Computed values

a free-standing (001) film of 6 cation layers cut from polar orthorhombic (Pca21) ZrO2 (polar axis c, at -1.5% biaxial strain, with 1 × (OH⁻ added on the positive face and H⁺ added on the negative face) per 26 Å² cell) was studied in r2SCAN+rVV10 (remark: not checked against measurements; rough, as the bare film leaves this phase), where its H2O uptake energy of the bare film, normalised to the number of charge pairs placed on its faces (negative if favourable) equals -1.040 eV.
an unsupported (001) nanosheet comprising 2 cationic layers of orthorhombic Pca21-HfO2 (P ∥ c, 2 H2O(ads) per face and 1 H⁺ transferred (+ face → − face) per 26 Å² cell) was studied in HSE06 on r2SCAN+rVV10 geometries (remark: not checked against measurements; rough, as the bare film leaves this phase), where its ΔE per cell for H2O uptake by the bare film (ΔE < 0 is favorable) equals -4.410 eV.
Within PBEsol on r2SCAN+rVV10 geometries, a T-phase (P42/nmc) Hf0.5Zr0.5O2 (112) film with 8 layers of metal ions and vacuum on both sides (3.6 x 3.6 x 5.2 Å reference cell for hkl, interleaved Hf and Zr planes, top and bottom surfaces each with 3 HCl adsorbed per 37 Å² cell) (remark: not checked against measurements; it may have no barrier to the lower form; rough, as the bare film leaves this phase; only metastable) is found to have an E_ads per HCl on the clean slab (negative if exothermic) of -1.305 eV.